Experiment gives AuZn3 (Pm-3n) a formation enthalpy of -93.8 kJ/mol (298 K).
Task: estimate the PET-MAD-S 1.6 (machine-learned potential) result for AuZn₃ in No. 194.
Answer: ΔHf -0.16 eV/atom

Task: estimate the r²SCAN+D3(BJ) result for Ti2Sn3S7Se3 in P3m1.
Answer: ΔHf -0.90 eV/atom